Calculated properties

With r2SCAN molecular dynamics, we obtain for one impact of a neutral 6.8 eV Xe atom on uncovered Pt(111) substrate (target at 0 K, bombarded at 30° to the normal, line of incidence 0.92 and 1.86 Å from two Pt atoms in the top surface plane) (remark: one trajectory, not a mean) a kinetic energy of the atoms that stay (at the run's end, after 372 fs) of 2.21 eV, a gain in potential energy (at the run's end, after 372 fs) of 1.23 eV and an energy carried off by the damping that stands for the surrounding solid (at the run's end, after 372 fs) of 0.86 eV.

With r2SCAN-D4//ωB97X-D3(BJ), we obtain for the protolytic elimination of HBr from BBr3 + CH3OH to form BBr2OCH3 in the gas phase (remark: the same calculation in ωB97M-V missed its lab check on activation energies) an activation enthalpy at 298 K (from separated reactants, singlet path) of -4.7 kJ/mol.

Calculations on an O atom (bonded to 1 In, 1 Ga and 1 Zn; 3.20 Å from the defect) at interstitial H (charge +1; as a hydroxyl; nearest metals Ga at 2.5 Å, Ga at 2.5 Å, Zn at 2.6 Å, In at 2.9 Å and In at 3.2 Å) in InGaZnO4 in a low-density amorphous state at 4.75 g/cm³ with LAK on r2SCAN geometries (remark: such values missed their lab check; a learned potential made the glass; the structure isn't a minimum in HSE06) yield a quadrupole coupling C_Q of ¹⁷O of 4.19 MHz.

With r2SCAN+rVV10, we obtain for the etch step (*O)3Si(OH) + HF(g) → (*O)3SiF + H2O(g) (HF replacing OH) on OH-terminated α-cristobalite SiO2(101) (4.9 single silanols/nm²) (1.63 nm^2 surface supercell) a zero-point correction to the activation barrier (from the adsorbed state) of -0.08 eV, a zero-point correction to the transition-state energy (relative to the separated reactants) of 0.01 eV, a zero-point correction to the adsorption energy before reaction of 0.09 eV and a zero-point correction to the reaction energy (from the separated reactants to the separated products) of 0.02 eV.

With r2SCAN with semicore states, we obtain for an O atom (bonded to 2 Ga at 1.79 Å) in amorphous Ga2O3 (non-defective cell, melt-quench realization 2) (remark: such values missed their lab check; a learned potential made the glass; the sign means little, as η is near 1) a quadrupole coupling C_Q of ¹⁷O of 4.63 MHz.

Calculations on the aqueous reaction with reactants Si(NH2)3(NHSiF3) and H2O and products SiF3(NH2) and Si(OH)(NH2)3 (non-ionized species at 1 mol·L⁻¹ in pure water, solvent not modeled explicitly) with DLPNO-CCSD(T)/CBS//B3LYP-D4 plus ωB97M-V/SMD solvation (remark: checked against only a few measurements) yield a Gibbs energy of reaction at 25 °C of -38.8 kJ/mol.

Calculations on a surface Ru atom (bonded to O and 9 Ru, and to 2 C of the adsorbate; 0.9 Å below the adsorbate-free surface's top heavy atom; one of 3 alike) beside intact adsorbed benzene on Ru(0001) surface with a 1/4 ML p(2×2) oxygen adlayer in hcp hollow sites (0.99 nm⁻² coverage) with r2SCAN+rVV10 yield a bond length Ru-O of 2.07 Å, a shortest bond length Ru-Ru of 2.72 Å, a longest bond length Ru-Ru of 2.81 Å and a bond length Ru-C (to the adsorbate) of 2.21 Å.

With r2SCAN+rVV10, we obtain for the reaction GaCl* + F* + SiCl4(g) → GaCl2* + SiFCl3(g) at a top Ga atom (originally bonded to 5 F) on fivefold-coordinated site on GaF3(01-12) (2.01 nm^2 surface supercell) (remark: not checked against measurements; a state may be metastable) a reaction energy of the ligand's uptake of -0.30 eV.